With ωB97X-D3(BJ), we obtain for gaseous Si(allyl)Cl3⁺ (doublet, cation of: (allyl)trichlorosilane) a largest Cl-Si-allyl angle of 130 degrees.